Simulation summary

crystal; symmetry; case; theory; conduction-band effective mass [mₑ]
Os2Si3; Pbcn; +3% biaxial strain parallel to (001); DFT (PBEsol); 0.45